Calculated properties

PbBi₂TiO₆ (space group Pmm2, No. 25) by SevenNet-0 (machine-learned potential) (remark: without LO-TO splitting) → ω_max(Γ) 850 cm⁻¹